Calculated properties

Ca2GaSbSe5 in No. 36 / r²SCAN+rVV10 / r.m.s. amplitude of vibration of antimony parallel to the a axis at 298 K 0.094 Å / b-axis RMS displacement of Sb at 298 K 0.101 Å / rms vibrational amplitude of antimony in the c direction at 298 K 0.116 Å / r.m.s. amplitude of vibration of selenium parallel to the a axis at 298 K 0.099 Å / b-axis RMS displacement of Se at 298 K 0.112 Å / rms vibrational amplitude of selenium in the c direction at 298 K 0.107 Å
ZnSeF in No. 5 / DFT-r2SCAN / r.m.s. amplitude of vibration of zinc parallel to the a axis at 298 K 0.124 Å / b-axis RMS displacement of Zn at 298 K 0.138 Å / rms vibrational amplitude of zinc in the c direction at 298 K 0.137 Å / r.m.s. amplitude of vibration of selenium parallel to the a axis at 298 K 0.127 Å / b-axis RMS displacement of Se at 298 K 0.127 Å / rms vibrational amplitude of selenium in the c direction at 298 K 0.147 Å